Simulation summary

With r2SCAN with semicore states, we obtain for an In atom (bonded to 5 O at 2.08 to 2.19 Å) in amorphous oxide with a metal composition of In:Ga:Zn = 2:1:3 (undefected host, quenched structure no. 5) (remark: such values missed their lab check, which had only other elements; a learned potential made the glass) a C_Q(¹¹⁵In) of 188 MHz.
With r2SCAN, we obtain for an In atom (bonded to 5 O; 3.35 Å from the defect) (the higher in coupling of 2 such) at an O vacancy with one H 4.6 Å away (charge +1; as H on metal; the missing O was bonded to 1 In and 3 Zn; the metals nearest to the vacant site are Zn at 1.9 Å, Zn at 2.3 Å, In at 2.6 Å, Zn at 2.9 Å and Ga at 3.2 Å) in amorphous InGaZnO4 generated with a cooling rate of 270 K/ps (remark: such values missed their lab check, which had only other elements; a learned potential made the glass; includes a lasting rearrangement of the glass) a C_Q(¹¹⁵In) of 294 MHz and a η (EFG) of 0.29.